1. strontium zirconate (SrZrO₃) (Imma, orthorhombic): DFT (PBEsol) lowest Γ-point phonon frequency excluding acoustic modes (imaginary reported as negative) 72.87 cm⁻¹
2. AgCo₂Al₃ (P4/mmm, tetragonal): r2SCAN meta-GGA lowest Γ-point phonon frequency excluding acoustic modes (imaginary reported as negative) 74.53 cm⁻¹
3. Au₃Sn₆BiSb₂ (C2/m, monoclinic), -1.5% uniaxial deformation along [001]: DFT (PBEsol) lowest Γ-point phonon frequency excluding acoustic modes (imaginary reported as negative) 32.98 cm⁻¹
4. NiF3 (Pm-3m), on the lattice of TiF3: r2SCAN meta-GGA (remark: doubtful) lowest Γ-point phonon frequency excluding acoustic modes (imaginary reported as negative) 163.6 cm⁻¹